{"formula": "orthorhombic N3NbTa2", "sg": "Amm2", "xc": "r²SCAN", "average volume per atom [Å3/atom]": 10.8}
{"formula": "trigonal O6Ru2Sr", "sg": "P-31m", "case": "under biaxial strain of -1.6% in the (10-10) plane", "xc": "r2SCAN+rVV10", "average volume per atom [Å3/atom]": 13.1}
{"formula": "Fe2PdPt", "sg": "I-4m2", "xc": "HSE", "remark": "doubtful: this method may have relaxed the cell to another structure than the given one", "average volume per atom [Å3/atom]": 14.4}
{"formula": "trigonal Al2C4Mo3Ta3", "sg": "P3m1", "xc": "PET-MAD-S 1.6 (machine-learned potential)", "average volume per atom [Å3/atom]": 12.9}
{"formula": "rhombohedral CPbSi8", "sg": "R3m", "xc": "GFN1-xTB (tight binding)", "average volume per atom [Å3/atom]": 21.3}
{"formula": "tetragonal MoPd3", "sg": "I4/mmm", "xc": "AM05", "average volume per atom [Å3/atom]": 14.4}
{"formula": "hexagonal Co5Cu6Pt", "sg": "P-62m", "xc": "GGA-PBEsol", "average volume per atom [Å3/atom]": 11.3}
{"formula": "orthorhombic BiO8SbY2", "sg": "Cmmm", "xc": "PET-OMAD-S (machine-learned potential)", "average volume per atom [Å3/atom]": 13.8}
{"formula": "BSe", "sg": "P-3m1", "xc": "r2SCAN+D3(BJ)", "average volume per atom [Å3/atom]": 16.2}
{"formula": "cubic CoFeMoPb", "sg": "F-43m", "xc": "r2SCAN-L", "average volume per atom [Å3/atom]": 14.9}
{"formula": "Sr2Cu", "sg": "Pnnm", "xc": "GGA-PBEsol", "average volume per atom [Å3/atom]": 38.1}
{"formula": "orthorhombic Au3GaSr2", "sg": "Pmm2", "xc": "MS0", "average volume per atom [Å3/atom]": 25.3}